GFN1-xTB (tight binding) predicts that a neutral molybdenum monovacancy (VMo) in MoSSe$_{3}$W [No. 156] (24-site supercell) has a calculated HOMO-LUMO energy gap ΔE$_{HL}$ of 0.000 eV.